HISS predicts that the Co-Pt-Ni compound CoPt4Ni (P4/mmm, tetragonal) (+0.75% uniaxial deformation along [100]) has a magnetic moment per atom of 0.76 Bohr magnetons per atom.